According to PET-OMat-S (machine-learned potential), ordered Zr0.8Ti0.2N (space group C2/m, #12) (biaxially strained by +1.5% in the (001) plane) has an average volume per atom of 11.9 Å3/atom.

At the SevenNet-l3i5+D3(BJ) (machine-learned potential) level, In2PAs (space group P-4m2) (-1% uniaxial strain along [001]) shows an E(ε) − E(0) of 0.511 meV atom⁻¹ and an axial stress under uniaxial loading (tensile positive) of -0.596 GPa.